Calculated properties

At the DFT-r2SCAN level, LaRhGe [Pnma] shows a mass density of 8.52 g/cc, a decomposition energy ΔEd (compound minus competing phases) of 31 meV atom⁻¹, a cohesive energy (E_coh) of 5.37 eV/atom and an electronic density of states at the Fermi level N(EF) of 0.30 per eV per atom. At the DFT-r2SCAN level, KBaAlH₆ [F4̄3m] shows a net spin moment of 0.00 μ_B/atom.